Task: estimate the r²SCAN result for CaMgSeS in Amm2, orthorhombic (ε_[010] = -2.4%, uniaxial).
Answer: volume per atom 23.6 Å³/atom

Task: estimate the r2SCAN+rVV10 result for Mg3ZnO4 in Pmmm (at 4 GPa).
Answer: volume per atom 9.1 Å³/atom